DFT results

We ran HISS on Te_O in α-quartz silica (net spin moment: 2 μB for charge +2, 1 μB for charge +1, metastable defect configuration for charge +2) (remark: this method missed its lab check) and found that its E(+/2+) - E_VBM is 2.43 eV and its E_CBM - E(+/2+) is 6.54 eV.

When H₃O⁺-assisted hydrolysis of Si(CH₃)(OH)₂–NHSiH₃ (a cluster mimicking SiCN) at the Si–N bond in water (associative attack at 1 molar etchant, with 3 more water molecules included explicitly) is calculated with ωB97M-V/SMD//B3LYP-D4 (remark: this method missed its lab check; the change with temperature is unreliable; ωB97M-V's Si-N barriers are far below those from measured etch rates), the Gibbs free energy barrier at 80 °C (largest rise from the reactants or any preceding minimum) is 53.3 kJ/mol, the log10 of the pseudo-first-order Eyring rate constant per bond in s⁻¹ at 80 °C and 1 mol/L etchant is 5.0, the Gibbs free energy barrier at 160 °C (largest rise from the reactants or any preceding minimum) is 71.4 kJ/mol and the log10 of the pseudo-first-order Eyring rate constant per bond in s⁻¹ at 160 °C and 1 mol/L etchant is 4.3.

We ran PBE0-D3(BJ)//ωB97X-D3(BJ) on gaseous IrCp(C2H4)(CO) (name: carbonyl(cyclopentadienyl)(ethylene)iridium) (remark: not checked against measurements; the ion is at best metastable; a dipole-bound anion wouldn't show in this basis) and found that its AEA is -0.34 eV.

When BF₂/Mo(110) is calculated with r2SCAN+rVV10//rev-vdW-DF2 (remark: the same calculation in rev-vdW-DF2 missed its lab check), the formation energy w.r.t. HF(g) + BH₃(g) + H₂(g) is -3.60 eV.

We ran rev-vdW-DF2 on phosphorus adatom layer on the aluminum-terminated (001) surface of θ-CuAl₂ (cell cross-section 1.46 nm^2) (remark: the surface itself rearranges) and found that its φ (coverage 5.5 nm⁻²) is 5.40 eV, its average Bader charge per adsorbate at a coverage of 5.5 nm⁻² is -1.89 e, its φ (coverage 6.2 nm⁻²) is 5.41 eV, its average Bader charge per adsorbate at a coverage of 6.2 nm⁻² is -1.72 e, its φ (coverage 6.8 nm⁻²) is 5.38 eV and its average Bader charge per adsorbate at a coverage of 6.8 nm⁻² is -1.58 e.

When solid Cu2(C8H17N2O)2 (C8H17N2O has SMILES COC(=NC(C)C)[N-]C(C)C) (molecular crystal, space group P-1, 4 formula units per primitive cell) is calculated with rev-vdW-DF2, the D_calc is 1.438 g/cm^3.

We ran ωB97M-V//ωB97X-D3(BJ) on the gas-phase dissociation Ir(hfac)(cod) → Ir(hfac) + cod (cod: 1,5-cyclooctadiene, hfac: hexafluoroacetylacetonato) (remark: not checked against measurements) and found that its energy required to break the bond at T = 0 K is 5.10 eV.

When an O atom (neighbours Ga at 1.83 Å (which has 4 O), Ga at 1.92 Å (3 O), Ga at 2.04 Å (5 O), Ga at 2.29 Å (6 O); 2.67 Å from the defect) at an O vacancy (charge +1; the missing O was bonded to 3 Ga; nearest metals Ga at 1.9 Å, Ga at 2.4 Å, Ga at 3.0 Å, Ga at 3.2 Å and Ga at 3.7 Å) in amorphous form of Ga₂O₃ is calculated with r²SCAN (remark: a learned potential made the glass; this form is never the stable one in HSE06), the Ns↑ − Ns↓ in the atom's PAW sphere is 0.008 electrons and the l = 1 projected spin population in the atom's PAW augmentation sphere is 0.064 electrons.

We ran r2SCAN+rVV10 + spin-orbit coupling on substitutional defect Ru_Hf in an unsupported 1T-HfS₂ sheet one monolayer thick (remark: such values missed their lab check) and found that its E(0/+) - E_VBM is -0.07 eV, its E_CBM - E(0/+) is 1.63 eV, its ε(+1/0) − E_vac is -6.71 eV, its E(-/0) - E_VBM is 0.63 eV, its E_CBM - E(-/0) is 0.93 eV and its ε(0/-1) − E_vac is -6.01 eV.

When Si₀.₅Ge₀.₅(100)-(2×1), one H on each dimer atom, with 4.9 H nm⁻² subsequently substituted by F (1.23 nm^2 surface supercell) is calculated with RPBE//r2SCAN+rVV10 (remark: a rebuilt layer, which a real surface needn't reach; one random arrangement of the alloy; r2SCAN+rVV10 missed its lab check on level shifts), the change in vacuum level on surface modification, aligned to the potential in the slab interior is 0.78 eV.

We ran PBEsol + defect scattering theory on interstitial N in PdSi in Pnma (remark: not checked against measurements) and found that its Δρ0,avg/c in the dilute limit is 28.2 μΩ cm per at.%.

We ran ωB97M-V/C-PCM//B3LYP-D4 on the aqueous cleavage of the Al-O bond of [C2H8AlO8]⁺ (SMILES O=C1[O][Al+:1](<-[OH2])(<-[OH2])(<-[OH2])(<-[OH2:2])[O]C1=O, between its mapped atoms) by water (water exchange in pure water, 3 additional explicit water molecules) (remark: this method missed its lab check; ωB97M-V's barriers on metals are below measured ones) and found that its Gibbs free energy barrier at 25 °C (largest rise from the reactants or any preceding minimum) is 36.9 kJ/mol and its log10 of the Eyring rate constant per bond (s⁻¹) in pure water at 25 °C is 6.3.